The reaction Si-O-H* + SiCl4 → Si-O-SiCl3* + HCl (next cycle's ligand exchange; following O-H* + SiCl4 → O-SiCl3* + HCl and then O-SiCl3* + H2O → O-SiCl2(OH)* + HCl and then O-SiCl2(OH)* + H2O → O-SiCl(OH)2* + HCl and then O-SiCl(OH)2* + H2O → O-Si(OH)3* + HCl; the grafted Si is bonded to one O of the surface) on OH-terminated α-cristobalite SiO₂(101) with 4.9 OH nm⁻² as single silanols (simulation cell of area 1.63 nm²) was studied in r2SCAN+rVV10 (remark: so low a frequency is only rough), where its TS imaginary frequency (lower bound) equals 131 1/cm.